Calculated properties

Q: What does DFT-r2SCAN give for the (001) surface of T-La2CuO4 in I4/mmm (ending in O over La, from the bulk band edges)?
A: The ionisation energy is 4.15 eV.

Q: What does DFT-r2SCAN give for a statistically disordered mixed crystal of Cu2ZnSi0.25Sn0.75S4 in #31?
A: The formation energy is -0.59 eV atom⁻¹.

Q: What does r²SCAN on a learned potential's paths give for S migration by the interstitial mechanism in InS in Pnnm (path: the easiest)?
A: The activation energy for migration is 0.95 eV.

Task: estimate the r²SCAN+rVV10 with HSE06 band edges result for the point defect Na_i in Na4HgP2 in #166 (under the most favorable growth conditions for the defect) (remark: further charges may be stable).
Answer: ΔEf(q = +1) with the Fermi energy at the VBM -0.65 eV

Q: What does r²SCAN with HSE06 band edges give for the point defect O_i in B-Nb2O5 (remark: further charges may be stable)?
A: The ZPL of the conduction-band-to-defect transition (initial charge state +1) is 2.22 eV, the lattice relaxation energy for electron capture by the +1 charge state is 1.16 eV, the emission maximum assuming radiative electron capture by a center of charge +1 is 1.06 eV and the FWHM at room temperature of the luminescence from electron capture by a centre of charge +1 is 0.67 eV.

Task: estimate the r²SCAN+rVV10 with HSE06 band edges result for O on Sb's site in SrCaMgSbAs in Cmc21 (in the growth that favours it most).
Answer: ΔEf(q = +1) with the Fermi energy at the VBM 2.03 eV, ΔEf(q = 0) with the Fermi energy at the VBM 3.23 eV and ΔEf(q = -1) with the Fermi energy at the VBM 4.73 eV

Task: estimate the r²SCAN+rVV10 with HSE06 band edges result for the point defect Sn_Bi in BiScTe3 in #160.
Answer: E(1-/0) - E_VBM 0.01 eV and E_CBM - E(1-/0) 1.28 eV

Task: estimate the RPA+ on r²SCAN's orbitals result for Cl migration by the vacancy mechanism in Y2O3 (bixbyite, on O's site, paired with a vacancy of O, charge +3) (remark: this method missed its lab check).
Answer: barrier to long-range migration in 3D 1.87 eV

Q: What does DFT-HSE06 give for the (001) BiAsN surface in #8 (terminated by Bi over As, from the bulk band edges)?
A: The ionisation energy is 3.79 eV.

Task: estimate the DFT-HSE06 result for the point defect V_Te in ordered Cd0.75Zn0.25Te in #121.
Answer: E(0/2+) - E_VBM 0.91 eV and E_CBM - E(0/2+) 0.80 eV

Task: estimate the DFT-r2SCAN result for the (100) ScTiRu2 surface in #225 (terminated by 2 Ru over ScTi and, on the other side, terminated by ScTi over 2 Ru).
Answer: surface energy averaged over both terminations 2.76 J/m2 and average of the principal surface stresses (mean of both faces, tension positive) 1.4 N/m

Task: estimate the r²SCAN+rVV10 result for the (010) (H3O)Al(H5O2)F5·2H2O surface in #7 (terminated by AlF4 over 6 H, from the bulk band edges).
Answer: ionisation energy 8.81 eV